With HSE06, we obtain for HfSiSe (space group P4/nmm) a calculated VBM–CBM gap of 0.00 eV.